Calculations on the bimolecular gas-phase insertion step SiH2 + TaCl5 → Ta(SiH2Cl)Cl4 with r²SCAN-D4//ωB97X-D3(BJ) (remark: the same calculation in ωB97M-V missed its lab check on transition metals' reaction enthalpies; the bond is only partly broken in the product) yield a ΔH_rxn at 298 K of -210.9 kJ/mol.